First-principles data

Crystal & Space group & Case & Functional & Remark & Result \\
\hline
Mg3Zn4O7 & Imm2 & +1.5% shear strain between [010] and [100] & PBEsol & - & m$_{h}$* (harmonic average over directions) 1.191 m_e; E$_{strained}$ − E$_{unstrained}$ 0.165 meV/atom; shearing stress (τ) 0.288 GPa \\
HfSnS$_{4}$ & P$\bar{3}$m1 & - & PBE & - & m$_{h}$* (harmonic average over directions) 0.790 m_e \\
ordered InSe$_{0.75}$S$_{0.25}$ & P3m1 & - & PBE+D3(BJ) & - & m$_{h}$* (harmonic average over directions) 0.173 m_e; modulus of rigidity (Hill average) 13.93 GPa; modulus of elasticity (Hill average) 35.78 GPa; elastic constant C$_{11}$ 66.38 GPa; elastic constant C$_{12}$ 21.99 GPa \\
InAl$_{2}$Sb$_{3}$ & P1 & +4.5% uniaxial deformation along [001] & PBE & doubtful: it relaxed to a cell whose proportions differ from the given one's by over 8% & m$_{h}$* (harmonic average over directions) 0.056 m_e; E$_{strained}$ − E$_{unstrained}$ 13.26 meV/atom; stress along the uniaxial loading direction (positive for tension) 2.922 GPa \\